DFT results

Within optPBE-vdW, LiCdP (space group P63mc) is found to have an average electron effective mass of 0.04 mₑ.

Li2GaF5 (space group P4/mmm) was studied in PBEsol+D3(BJ), where its average electron effective mass equals 0.64 mₑ.

MgZn2SSe2 (space group Cmc21) was studied in HLE17, where its average electron effective mass equals 0.22 mₑ.

InGa5Al2P8 (space group R3m) was studied in GGA-PBEsol (remark: doubtful), where its average electron effective mass equals 0.33 mₑ.

Within GGA-PBEsol, tetragonal scheelite LuNbO4 (remark: doubtful) is found to have an average electron effective mass of 2.12 mₑ.

Within WC, NaYSeTe (space group R3m) is found to have an average electron effective mass of 0.46 mₑ.

CuNb2O6 (space group P-1) was studied in vdW-DF-cx+U (remark: not the ground state; doubtful), where its average electron effective mass equals 2.60 mₑ.

Within r²SCAN, SrZn2P2 (space group I4/mmm) is found to have an average electron effective mass of 0.27 mₑ.

Within PBEsol+D3, MgZn4Se3Te2 (space group Cm) is found to have an average electron effective mass of 0.11 mₑ.

Within HLE17, Ca2Sc3GaTe8 (space group Pm) is found to have an average electron effective mass of 1.02 mₑ.

Within r²SCAN+D3(BJ), Zr3Sn2S5Se5 (space group P3m1) is found to have an average electron effective mass of 0.48 mₑ.

Within GGA-PBEsol, SrThF6 (space group Fm-3m) is found to have an average electron effective mass of 0.66 mₑ.

Rh4Bi4Se3S (space group R3) was studied in r²SCAN, where its average electron effective mass equals 0.37 mₑ.

Within GGA-PBEsol, Ag2SiO3 (space group P21/c) is found to have an average electron effective mass of 0.62 mₑ.

Within LDA, BeZnTe2 (space group Pmc21) is found to have an average electron effective mass of 0.32 mₑ.

InGaAl2Sb4 (space group I-4) was studied in HSE (remark: doubtful), where its average electron effective mass equals 0.16 mₑ.

Within PBEsol+U, AuAlS2 (space group I-42d) is found to have an average electron effective mass of 0.14 mₑ.

Within r²SCAN, TlInBi2S4 (space group R-3m) (1:1 superlattice) (remark: doubtful: the gap is so narrow that the bands may be inverted) is found to have an average electron effective mass of 0.15 mₑ.

CsLiI2 (space group P4/nmm) was studied in r²SCAN (remark: doubtful: two programs disagree under PBEsol), where its average electron effective mass equals 0.45 mₑ.

Within vdW-DF3-opt2, CdMg2S2Se (space group Imm2) is found to have an average electron effective mass of 0.20 mₑ.

LiTa2NbO8 (space group C2) was studied in r²SCAN, where its average electron effective mass equals 1.43 mₑ.

SrMg2Zr2O7 (space group Imm2) was studied in GGA-PBEsol (remark: doubtful), where its average electron effective mass equals 0.84 mₑ.

Within r²SCAN, MgCd2F6 (space group P-31m) is found to have an average electron effective mass of 0.50 mₑ.

LuIn2GaN4 (space group P3m1) was studied in MS0, where its average electron effective mass equals 0.12 mₑ.